NbS2Br2 (C2/m), free-standing 2D crystal, 2L
functional: HSE06+D3
theoretical energy band gap: 2.58 eV

(001) SiSn surface (Fmmm), slab thickness 16.4 Å, H-passivated
functional: r2SCAN
valence band maximum below the vacuum level: 4.08 eV

La2PtPd3Al4 (P-4m2), Si_Al (site 2 of 3), substituted fraction x = 1/16
functional: r2SCAN-L
DOS near EF (about ±0.4 eV): 0.694 states/eV per atom

ScAgCuAl (F-43m)
functional: LAK
DOS near EF (about ±0.4 eV): 0.358 states/eV per atom

Ga5AlAs2Sb4 (Pmm2), Cu_i^{×}, 24-atom supercell, elemental reference states
functional: r2SCAN+D3(BJ)
remark: doubtful
ΔEf: 1.79 eV

Mg3RhAg2 (P4/mmm)
functional: PBEsol
enthalpy of formation: -0.32 eV atom⁻¹

SrAg2Zn (R3m), (11-20) surface, 4.5 Å film
functional: r2SCAN+rVV10
DOS near EF (about ±0.2 eV): 0.320 states/eV per atom

(010) Si3Ge2Sn surface (Cm), slab thickness 4.0 Å, H-passivated
functional: PBEsol
theoretical energy band gap: 1.87 eV

Mo3SnS6Se2 (P3m1), Ge_Sn, substituted fraction x = 1/4
functional: rVV10
remark: doubtful: the average over energy may be far from the value at the Fermi level itself, and can even change the other way
DOS near EF (about ±0.4 eV): 0.115 states/eV per atom

W4CoCuAl10 (P4/mmm)
functional: PET-OMat-S (machine-learned potential)
B0: 150 GPa

Cu2SnTe3 (Cm), Ti substituting for Sn, 1 in 5
functional: r2SCAN
cell parameter a: 7.463 Å
b lattice parameter: 12.94 Å
lattice constant c: 4.319 Å
mean distance between the dopant and its 4 nearest neighbours: 2.678 Å
relative variation of the volume per atom: -1.218 %

In3Ga2P5 (Imm2), Cu_i^{×}, 30-atom supercell, elemental reference states
functional: r2SCAN+D3(BJ)-ATM
remark: doubtful: it includes the strain energy of another functional's geometry
ΔEf: 2.12 eV

(010) Bi3InSe6 surface (P21/m), 6.2-Å-thick slab
functional: HSE06
theoretical direct band gap: 1.832 eV

(100) In5Cl3I2 surface (C2/m), 6.3-Å-thick slab
functional: HSE06
theoretical direct band gap: 2.574 eV

CeCo2B2C (I4/mmm)
functional: r2SCAN
remark: doubtful
DOS near EF (about ±0.4 eV): 0.681 states/eV per atom

(100) CaPdGa2Ge surface (I4mm), 6.2-Å-thick slab
functional: MACE-MPA-0 (machine-learned potential)
surface energy γ: 0.77 J m⁻²